Task: estimate the r2SCAN with HSE06 band edges result for a F_O center in cristobalite-type GeO2 (#92) (at the chemical potential limit most favorable to the defect).
Answer: formation energy at the VBM for charge state +1 -2.40 eV, formation energy at the VBM for charge state 0 1.86 eV and formation energy at the VBM for charge state -1 5.31 eV

Task: estimate the r2SCAN with HSE06 band edges result for a N_Te center in Li8N2Te (#109) (at the chemical potential limit most favorable to the defect).
Answer: formation energy at the VBM for charge state +1 2.20 eV, formation energy at the VBM for charge state 0 2.70 eV and formation energy at the VBM for charge state -1 3.49 eV

Task: estimate the r2SCAN+rVV10 with HSE06 band edges result for a Te_Ga center in Ga2TeSe2 (#109) (at the chemical potential limit most favorable to the defect) (remark: further charges may be stable; From another starting structure this defect rearranged the whole cell, so a lower form exists, its energies are upper limits, and its levels may be wrong).
Answer: formation energy at the VBM for charge state -3 6.43 eV

Q: What does r2SCAN+rVV10 with HSE06 band edges give for interstitial H in orthorhombic Sb2Se3 (Pnma) (in the growth that favours it most)?
A: The formation energy at the VBM for charge state +1 is 0.37 eV and the formation energy at the VBM for charge state -1 is 2.22 eV.

Task: estimate the r2SCAN with HSE06 band edges result for interstitial Mo in β-MgMoO4 (C2/m) (in the growth that favours it most).
Answer: formation energy at the VBM for charge state 0 5.09 eV, formation energy at the VBM for charge state -1 10.02 eV and formation energy at the VBM for charge state -2 15.37 eV

Q: What does r2SCAN with HSE06 band edges give for an Y_i center in xenotime YPO4 (#141) (at the chemical potential limit most favorable to the defect)?
A: The formation energy at the VBM for charge state -3 is 25.89 eV.

Task: estimate the r2SCAN with HSE06 band edges result for a Sc_Al center in α-Al2O3 (#167) (at the chemical potential limit most favorable to the defect).
Answer: formation energy at the VBM for charge state -1 8.96 eV and formation energy at the VBM for charge state -2 17.34 eV

Task: estimate the r2SCAN+rVV10 with HSE06 band edges result for a Li_Cd center in CdZnSe2 (#122) (at the chemical potential limit most favorable to the defect).
Answer: formation energy at the VBM for charge state +1 1.29 eV, formation energy at the VBM for charge state 0 1.05 eV and formation energy at the VBM for charge state -1 1.12 eV

Q: What does r2SCAN with HSE06 band edges give for a Cl_O center in HfTi3O8 (#2) (2i site at (0.42, 0.63, 0.65), under the growth conditions most favorable for the defect) (remark: further charges may be stable)?
A: The formation energy at the VBM for charge state +1 is -1.08 eV and the formation energy at the VBM for charge state 0 is 2.44 eV.

Q: What does r2SCAN with HSE06 band edges give for Al vacancy in Ag2InAlO4 (P-3m1) (in equilibrium with the phases into which the crystal would decompose) (remark: further charges may be stable)?
A: The formation energy at the VBM for charge state +1 is 4.48 eV, the formation energy at the VBM for charge state -1 is 5.29 eV, the formation energy at the VBM for charge state -2 is 5.71 eV and the formation energy at the VBM for charge state -3 is 7.11 eV.

Q: What does r2SCAN with HSE06 band edges give for a P_Ga center in CuAu-ordered InGaP2 (at the chemical potential limit most favorable to the defect)?
A: The formation energy at the VBM for charge state +2 is 0.10 eV, the formation energy at the VBM for charge state +1 is 0.92 eV, the formation energy at the VBM for charge state 0 is 1.94 eV, the formation energy at the VBM for charge state -1 is 3.62 eV and the formation energy at the VBM for charge state -2 is 5.71 eV.

Q: What does r2SCAN with HSE06 band edges give for a V_Ba center in Ba3SrSb2O9 (#2) (2i site at (0.36, 0.68, 0.6), under the growth conditions most favorable for the defect)?
A: The formation energy at the VBM for charge state +1 is 2.52 eV, the formation energy at the VBM for charge state -1 is 4.67 eV and the formation energy at the VBM for charge state -2 is 6.18 eV.